r2SCAN+rVV10 gives RbCdBr3 (space group #62) a Bader volume averaged over Rb sites of 27.2 Å3, a Bader volume averaged over Cd sites of 17.2 Å3 and a Bader volume averaged over Br sites of 36.4 Å3.